Formula  Case  Theory  Remark  Result
gas-phase reaction MoO2Br2 + B(OH)(OSiH3)2 → MoO(OB(OSiH3)2)(OH)Br2  second reactant: a molecular model of boron's hydroxyl; surface modeled: silica  r²SCAN-D4//ωB97X-D3(BJ)  not checked against measurements  reaction enthalpy at 298 K -6.3 kJ/mol
the gas-phase reaction MoOCl4 + cyclo[OSiH2OSiH2OSiH2] → MoO(OSiH2OSiH2OSiH2Cl)Cl3  second reactant: a molecular model of a siloxane ring of three Si; surface modeled: silica  ωB97M-V//ωB97X-D3(BJ)  not checked against measurements; the new group bends back onto the metal, which a surface may not allow  reaction enthalpy at 298 K -49.7 kJ/mol; Gibbs energy of reaction at 100 °C and 1 bar 12.3 kJ/mol; Gibbs energy of reaction at 200 °C and 1 bar 29.0 kJ/mol; Gibbs energy of reaction at 300 °C and 1 bar 45.6 kJ/mol; Gibbs energy of reaction at 400 °C and 1 bar 61.9 kJ/mol